Compound  Symmetry  System  Theory  Remark  Result
a Ge dangling bond (backed by three Ge) near the interface of Al2O3 on Ge(001)  -  0.5 Å into the Ge from interface 2, the lower (001) face of Ge against Al2O3  HSE06  one site in one model; this method failed its lab check on Si and SiC  effective Hubbard correlation energy U of the defect at charge 0 0.40 eV
polar orthorhombic (Pca21) ZrO2 with N on 3.12% of the anion sites and H on 3.12% of the anion sites  -  zero stress, Zr32O60N2H2 supercell, single domain, axis 1 ∥ long axis, axis 3 ∥ P (fluorite reference)  PBEsol  not checked against measurements  piezoelectric charge coefficient (d33) -1.5 pm/V; piezoelectric charge coefficient (d31) -2.0 pm/V; piezoelectric charge coefficient (d32) -3.1 pm/V; piezoelectric charge coefficient (d15) -2.6 pm/V; piezoelectric charge coefficient (d24) 9.1 pm/V; effective piezoelectric coefficient d33,f of a clamped film along c -3.16 pm/V
anatase TiO2:Ga,Ta (1 Ga and 1 Ta at Ti sites, 8-formula-unit cell)  -  lowest-energy configuration found, relaxed to zero stress, space group P-42m  r2SCAN+rVV10  not checked against measurements  smallest lattice constant 3.778 Å; intermediate unit-cell dimension 3.778 Å; longest lattice parameter 9.669 Å; volume per formula unit 34.51 Å^3; greatest distance of any atom from its ideal site 0.06 Å
the reaction MoCl2* + H* → MoCl* + HCl* on Si-terminated tetragonal MoSi2(112)  -  -  harmonic transition-state theory on rev-vdW-DF2  this method missed its lab check on barriers  log10 of the forward rate constant in s⁻¹ at 200 °C, per site at unit coverages -4.6; log10 of the forward rate constant in s⁻¹ at 300 °C, per site at unit coverages -1.4; log10 of the forward rate constant in s⁻¹ at 400 °C, per site at unit coverages 0.9; base-10 logarithm of the per-site reverse rate constant in s⁻¹ at 300 °C and unit coverages 10.3
Rh  Fm-3m  freestanding 1.21-nm-diameter nanowire oriented along the [100] direction, 32 atoms per unit cell, T = 300 K, transport along the wire axis  PBEsol on rescaled r2SCAN geometries  not checked against measurements; functionals differ widely on its moments  ballistic conductance G with a rigid -0.2 eV shift of the Fermi level 19.6 G₀; ballistic conductance G with a rigid -0.1 eV shift of the Fermi level 15.8 G₀; ballistic conductance G with a rigid +0.1 eV shift of the Fermi level 19.0 G₀; ballistic conductance G with a rigid +0.2 eV shift of the Fermi level 19.5 G₀
amorphous Ga2O3  -  Ga atom (bonded to 4 O; 3.80 Å from the defect) at an O vacancy holding two H (charge +2; as one H on metal and a hydroxyl; the missing O was bonded to 3 Ga; nearest metals Ga at 1.8 Å, Ga at 1.8 Å, Ga at 2.6 Å, Ga at 3.1 Å and Ga at 3.5 Å)  LAK on r2SCAN geometries  such values missed their lab check; a learned potential made the glass  C_Q(⁷¹Ga) 22.4 MHz
amorphous InGaZnO4 of low density (4.75 g/cm³)  -  O atom (bonded to 2 Ga and 1 Zn at 1.83 to 1.99 Å) (the lower in coupling of 2 such), defect-free, quenched sample 4  HSE06 on r2SCAN geometries  such values missed their lab check; a learned potential made the glass; the sign means little, as η is near 1  ¹⁷O QCC (C_Q) -4.29 MHz
amorphous SiO2 with 4.1 OH per nm²  -  surface O atom (bonded to Si, and to Zr of the adsorbate; 0.5 Å below the adsorbate-free surface's top heavy atom; one of 2 alike) beside the adsorbed product of the step O-H* + O-ZrCl3* → (O)2ZrCl2* + HCl (earlier: ZrCl4 binds at O-H and loses Cl as HCl), coverage 0.69 per nm²  r2SCAN on r2SCAN+rVV10 geometries  one small patch, and a learned potential made the glass; the surface is metastable, as it has a lower form; the product may have lower forms  initial-state Bader charge of O (no core hole) -1.42 e; Bader charge on O in the core-hole state, including the charge of the hole -0.82 e; difference between the highest and lowest initial-state O 1s shifts of like atoms 0.11 eV
the gas-phase dissociative electron attachment e⁻ + AsH(vinyl) → AsH + C2H3⁻  -  -  PBE0-D3(BJ)//ωB97X-D3(BJ)  not checked against measurements  thermodynamic threshold energy at 0 K 2.51 eV
In-Ga-Zn oxide (amorphous, 4:2:3 metal atomic ratio)  -  In atom (bonded to 6 O; 2.89 Å from the defect) at interstitial H (charge +1; as a hydroxyl; nearest metals Zn at 2.5 Å, Zn at 2.7 Å, Zn at 2.8 Å, In at 2.9 Å and Ga at 3.6 Å)  LAK on r2SCAN geometries  such values missed their lab check, which had only other elements; a learned potential made the glass  ¹¹⁵In quadrupolar coupling constant C_Q -159 MHz
Sr(Hf) substitutional point defect at the 180° domain wall with (100) wall plane in FE orthorhombic Pca2_1 HfO2  -  with the tetragonal pattern reversed and the polar layers in register, charge -2, defect at (0, 0, 0) of the non-polar parent's cell, one defect per 51 Å² of wall, wall moving with oxygen crossing the cation plane  r2SCAN+rVV10  not checked against measurements; uncorrected for its images' field, which can attract the wall  easier-direction activation barrier for a domain-wall step across the defect 0.076 eV; energy barrier for the domain wall to step through the defect in the harder direction 0.328 eV; overall energy barrier for the domain wall to pass the defect, easier direction 0.486 eV; largest overall uphill energy for the domain wall to get past the defect, harder of the two directions 0.536 eV
hydroxylated monoclinic ZrO2(-111), with 4.5 bridging OH per nm²  -  reaction O-H* + Zr(NMe2)4 → O-Zr(NMe2)3* + HNMe2 (first ligand exchange), 1.33 nm² cell  ωB97M-V//r2SCAN+rVV10  not checked against measurements  precursor-state adsorption energy before reaction (negative = bound) -3.32 eV; reaction energy ΔE, separated reactants → separated products -2.89 eV; reaction energy ΔE, separated reactants → separated products, at the most favorable site found -3.42 eV; E_rxn with the gaseous product still adsorbed, relative to the separated reactants -3.67 eV; ΔE_des of the gaseous product 0.78 eV